C₁₀H₂₀N₆NiO₈S₂ (space group P1̄, No. 2) by r²SCAN+rVV10 => S quadrupolar coupling constant CQ (absolute value) 32.5 MHz, highest NQR transition frequency for S 16.6 MHz
Ca2Ag5Al4 (space group Fmmm) by r2SCAN meta-GGA => Al quadrupolar coupling constant CQ (absolute value) 8.28 MHz, highest NQR transition frequency for Al 2.45 MHz
Ca₂Pt₆GaB (space group R3̄m, No. 166) by r2SCAN meta-GGA => Ga quadrupolar coupling constant CQ (absolute value) 49.5 MHz, highest NQR transition frequency for Ga 24.8 MHz, electric field gradient Vzz at B -0.32 ×10²¹ V/m², asymmetry parameter η of the B EFG tensor 0.00, B quadrupolar coupling constant CQ (absolute value) 0.314 MHz, highest NQR transition frequency for B 0.157 MHz
Ba₂Au₃Ga₄Bi (space group P4̄m2, No. 115) by r2SCAN meta-GGA => Bi quadrupolar coupling constant CQ (absolute value) 565 MHz, highest NQR transition frequency for Bi 94.1 MHz
Rb₂LiTaSe₄ (space group Fddd, No. 70) by r²SCAN+rVV10 => Li quadrupolar coupling constant CQ (absolute value) 0.043 MHz, highest NQR transition frequency for Li 0.022 MHz, electric field gradient Vzz at Ta -6.99 ×10²¹ V/m², asymmetry parameter η of the Ta EFG tensor 0.25, Ta quadrupolar coupling constant CQ (absolute value) 536 MHz, highest NQR transition frequency for Ta 114 MHz
Sr₂YCo₂GaO₇ (space group Ima2, No. 46) by r²SCAN+U => Ga quadrupolar coupling constant CQ (absolute value) 33.7 MHz, highest NQR transition frequency for Ga 16.9 MHz
SrCaMgSbAs (space group Cmc2₁, No. 36) by r²SCAN+rVV10 => Ca quadrupolar coupling constant CQ (absolute value) 1.60 MHz, highest NQR transition frequency for Ca 0.338 MHz, electric field gradient Vzz at Mg -0.92 ×10²¹ V/m², asymmetry parameter η of the Mg EFG tensor 0.77, Mg quadrupolar coupling constant CQ (absolute value) 4.43 MHz, highest NQR transition frequency for Mg 1.22 MHz
Cu2GeTe2Se (space group Cmc21) by r²SCAN+rVV10 => Ge quadrupolar coupling constant CQ (absolute value) 36.8 MHz, highest NQR transition frequency for Ge 5.85 MHz, electric field gradient Vzz at Te 50.3 ×10²¹ V/m², asymmetry parameter η of the Te EFG tensor 0.03, electric field gradient Vzz at Se -26.3 ×10²¹ V/m², asymmetry parameter η of the Se EFG tensor 0.72
SrAu₂Sb (space group Cmcm, No. 63) by r2SCAN meta-GGA => Sb quadrupolar coupling constant CQ (absolute value) 133 MHz, highest NQR transition frequency for Sb 35.4 MHz
V2CoNi (space group P4/mmm) by r2SCAN meta-GGA => Co quadrupolar coupling constant CQ (absolute value) 2.23 MHz, highest NQR transition frequency for Co 0.478 MHz, electric field gradient Vzz at Ni -0.43 ×10²¹ V/m², asymmetry parameter η of the Ni EFG tensor 0.00, Ni quadrupolar coupling constant CQ (absolute value) 1.68 MHz, highest NQR transition frequency for Ni 0.840 MHz
CsCrMoF₆ (space group C2/c, No. 15) by r²SCAN+U => Cr quadrupolar coupling constant CQ (absolute value) 25.8 MHz, highest NQR transition frequency for Cr 13.0 MHz, electric field gradient Vzz at Mo 3.91 ×10²¹ V/m², asymmetry parameter η of the Mo EFG tensor 0.30, Mo quadrupolar coupling constant CQ (absolute value) 2.08 MHz, highest NQR transition frequency for Mo 0.613 MHz
KLiMn(CO3)(PO4) (space group P21) by r²SCAN+U => Li quadrupolar coupling constant CQ (absolute value) 0.157 MHz, highest NQR transition frequency for Li 0.082 MHz, electric field gradient Vzz at Mn 1.51 ×10²¹ V/m², asymmetry parameter η of the Mn EFG tensor 0.54, Mn quadrupolar coupling constant CQ (absolute value) 12.1 MHz, highest NQR transition frequency for Mn 3.45 MHz
YbThGe₂O₇ (space group C2, No. 5) by r2SCAN meta-GGA => Ge quadrupolar coupling constant CQ (absolute value) 29.0 MHz, highest NQR transition frequency for Ge 4.83 MHz
Ti₄GaN₂ (space group Cmcm, No. 63) by r2SCAN meta-GGA => N quadrupolar coupling constant CQ (absolute value) 0.416 MHz, highest NQR transition frequency for N 0.370 MHz
MgNiSi2 (space group Cmcm) by r2SCAN meta-GGA => Ni quadrupolar coupling constant CQ (absolute value) 1.43 MHz, highest NQR transition frequency for Ni 0.748 MHz, electric field gradient Vzz at Si 2.77 ×10²¹ V/m², asymmetry parameter η of the Si EFG tensor 0.02
La₄MgPd (space group F4̄3m, No. 216) by r2SCAN meta-GGA => Pd quadrupolar coupling constant CQ (absolute value) 224 MHz, highest NQR transition frequency for Pd 67.1 MHz
V₂Co₉Zn (space group P4/mmm, No. 123) by r2SCAN meta-GGA => Zn quadrupolar coupling constant CQ (absolute value) 2.01 MHz, highest NQR transition frequency for Zn 0.602 MHz
attakolite (CaMnAl₄SiO₃(PO₄)₃(OH)₅) by r²SCAN+U => Mn quadrupolar coupling constant CQ (absolute value) 46.3 MHz, highest NQR transition frequency for Mn 13.7 MHz, electric field gradient Vzz at Si 1.85 ×10²¹ V/m², asymmetry parameter η of the Si EFG tensor 0.11
Pt2CuGe (space group Cmcm) by r2SCAN meta-GGA => Ge quadrupolar coupling constant CQ (absolute value) 24.7 MHz, highest NQR transition frequency for Ge 4.10 MHz
Ca₃ScTa₃N₈ (space group R3̄m, No. 166) by r2SCAN meta-GGA => Sc quadrupolar coupling constant CQ (absolute value) 7.09 MHz, highest NQR transition frequency for Sc 1.52 MHz, electric field gradient Vzz at Ta 23.6 ×10²¹ V/m², asymmetry parameter η of the Ta EFG tensor 0.22, Ta quadrupolar coupling constant CQ (absolute value) 1812 MHz, highest NQR transition frequency for Ta 386 MHz
BaNiAs (space group Pnma, No. 62) by r²SCAN+rVV10 => Ni quadrupolar coupling constant CQ (absolute value) 11.4 MHz, highest NQR transition frequency for Ni 5.97 MHz, electric field gradient Vzz at As -0.81 ×10²¹ V/m², asymmetry parameter η of the As EFG tensor 0.23, As quadrupolar coupling constant CQ (absolute value) 6.10 MHz, highest NQR transition frequency for As 3.07 MHz
Ti₆InSb₂ (space group P6̄2m, No. 189) by r2SCAN meta-GGA => Sb quadrupolar coupling constant CQ (absolute value) 106 MHz, highest NQR transition frequency for Sb 31.7 MHz
CuNiMnTe₃ (space group P2₁/m, No. 11) by r²SCAN+rVV10 => Ni quadrupolar coupling constant CQ (absolute value) 4.67 MHz, highest NQR transition frequency for Ni 2.50 MHz, electric field gradient Vzz at Mn -0.50 ×10²¹ V/m², asymmetry parameter η of the Mn EFG tensor 0.38, Mn quadrupolar coupling constant CQ (absolute value) 3.97 MHz, highest NQR transition frequency for Mn 1.16 MHz
Zr2CoBi (space group P21/m) by r2SCAN meta-GGA => Bi quadrupolar coupling constant CQ (absolute value) 78.5 MHz, highest NQR transition frequency for Bi 12.4 MHz